Simulation summary

Cu2NiSiS3Te [Cm]; PET-OMat-S (machine-learned potential); compression modulus 73 GPa
SrMgO2 [P3121]; rigid-ion Morse (force field); C44 20.76 GPa; Hill-averaged Poisson ratio 0.377; polycrystalline longitudinal sound velocity 5.298 km/s; transverse sound velocity vt of the polycrystalline aggregate 2.357 km/s; Debye temperature from elastic constants 315.8 K
alpha-B, +1.5% uniaxial deformation along [112̄0]; GGA-PBEsol; lowest q = 0 optical phonon frequency ν_opt (minus sign if imaginary) 487.9 cm^-1; lattice thermal conductivity at 300 K, averaged over x, y and z 111.0 W m⁻¹ K⁻¹; 300 K lattice thermal conductivity (LTC) transverse to the c axis 86.68 W m⁻¹ K⁻¹; c-axis κ_lat at 300 K 159.7 W m⁻¹ K⁻¹; mean κ_lat of the monoisotopic crystal at T = 300 K 129.0 W m⁻¹ K⁻¹ [experiment: unstrained B (phase not stated): thermal conductivity 27.7 W/(m K) (300 K); unstrained B (rhombic): thermal conductivity 27.4 W/(m K) (298 K); unstrained B (β, R-3m): thermal conductivity 0.27 W/(cm K) (single crystal, 290 K, averaged over crystal directions)]
Si₂GeSn [P3m1], (101̄0) plane strained biaxially by -3%; WC; D(E) averaged from about 0.2 eV below to about 0.2 eV above EF 0.164 states/eV per atom; ⟨vF⟩ 4.523 10⁵ m/s
LuCuO2 [P63/mmc], -0.5% biaxial strain in the (10-10) plane; optB88-vdW; atomic volume 14.8 Å^3/atom
KLiWO₄ [I4̄]; HSE06 hybrid DFT; formation energy per atom -2.26 eV/atom
TiNb [Fd3̄m]; r2SCAN meta-GGA; atomic volume 17.5 Å^3/atom
WC-type ZrSe; PET-OMAD-S (machine-learned potential); compression modulus 120 GPa
KCuAgBiCl₆ [R3]; GGA-PBEsol (remark: doubtful); hole conductivity effective mass (directional harmonic mean) 2.849 mₑ
In3BN2P2 [P-4m2], +1.5% biaxial strain in the (001) plane, other dimensions held; r2SCAN meta-GGA (remark: without LO-TO splitting); highest Γ-point phonon frequency 628 cm^-1
TiSiO₄ [Cmmm]; DFT-LDA; atomic volume 8.8 Å^3/atom
C40 VSi2 [P6222], +2.4% uniaxial strain along [11-20]; WC; D(E) averaged from about 0.2 eV below to about 0.2 eV above EF 0.566 states/eV per atom